Computed values

Calculations on the (110) surface of rock-salt ScBi (Fm-3m) (12.6 Å film) with revPBE yield an electron work function of 3.64 eV.